Within PBE0-D3(BJ)/SMD//B3LYP-D4, the solution-phase Si-Si bond oxidation of Si(SiH$_{3}$)$_{2}$(OH)-SiH$_{3}$ (Si cluster model, oxidizer: H$_{2}$O$_{2}$, solvent: water) (with 4 extra water molecules treated explicitly, 1 mol L⁻¹ etchant, oxidation via a multistep mechanism) (remark: this method missed its lab check) is found to have a free energy of the pre-reaction complex with respect to the isolated reactants at 25 °C of 12.9 kJ/mol, a G$_{rel}$ of the intermediate (adduct, 25 °C, separated reactants as reference) of 74.7 kJ/mol, a ΔG(TS2) vs. separated reactants (Si–O formation, Si–Si and O–O scission, H transfer, 25 °C) of 80.7 kJ/mol and a Gibbs energy ΔG of the post-reactive complex relative to the reactants at infinite separation (25 °C) of -476.2 kJ/mol.

Si-H bond oxidation by H$_{2}$O$_{2}$ in aqueous solution (Si cluster model Si(SiH$_{3}$)$_{3}$-H) (extra explicit H2O: 6, etchant: 1 mol/L, mechanism: one-step oxidation) was studied in ωB97M-V/SMD//B3LYP-D4 (remark: this method missed its lab check), where its free energy of the pre-reaction complex with respect to the isolated reactants at 25 °C equals 30.0 kJ/mol, its relative free energy of the TS (Si-H and O-O cleavage with Si-O and H-O formation, separated reactants = 0, 25 °C) equals 147.1 kJ/mol and its Gibbs energy ΔG of the post-reactive complex relative to the reactants at infinite separation (25 °C) equals -373.5 kJ/mol.

the scission by HF(aq) with HCl(aq) of the Si–N bond in the Si(NHSiH$_{3}$)(NH$_{2}$)$_{2}$-NHSiH$_{3}$ cluster model of SiN_x (3 more waters included explicitly, 1 mol dm⁻³ etchant with its components already associated, proceeds associatively) was studied in ωB97M-V/SMD//B3LYP-D4 (remark: this method missed its lab check), where its free energy of the pre-reaction complex with respect to the isolated reactants at 25 °C equals -34.5 kJ/mol, its ΔG$_{TS1}$ relative to the sum of the isolated reactants (Si–F bond making, T = 25 °C) equals -19.1 kJ/mol, its ΔG(INT1, adduct) at 25 °C relative to separated reactants equals -114.0 kJ/mol, its Gibbs free energy change ΔG on going from the separated reactants to the second TS (Si–O bond formation) at 25 °C equals -69.3 kJ/mol, its relative Gibbs energy of the adduct INT2 (25 °C, separated reactants as zero) equals -71.0 kJ/mol and its Gibbs free energy of TS3 (2 H transfers) relative to the separated reactants at 25 °C equals -57.6 kJ/mol.

Within r2SCAN-D4/SMD//B3LYP-D4, the aqueous reaction between HF and Ge(OH)$_{3}$-F that breaks the Ge–F bond (associative pathway, 3 additional explicit waters, etchant concentration 1 mol/L) (remark: this method missed its lab check) is found to have a free energy of the pre-reaction complex with respect to the isolated reactants at 25 °C of 12.1 kJ/mol, a ΔG at 25 °C from the separated reactants to the first transition state (Ge–F bond formation with hydrogen transfer) of 16.8 kJ/mol, a G$_{rel}$ of the intermediate (adduct, 25 °C, separated reactants as reference) of -9.5 kJ/mol, a Gibbs energy of the Ge–F cleavage/H-transfer transition state TS2 at 25 °C relative to the reactants at infinite separation of 17.5 kJ/mol and a Gibbs energy ΔG of the post-reactive complex relative to the reactants at infinite separation (25 °C) of 12.1 kJ/mol.